{"formula": "MoC2", "sg": "I4/mmm, #139", "xc": "MACE-MPA-0 (machine-learned potential)", "formation energy [eV atom⁻¹]": 0.9}
{"formula": "SrCo2Ge2O7", "sg": "Pmn21", "xc": "PBE+U", "formation energy [eV atom⁻¹]": -2.1}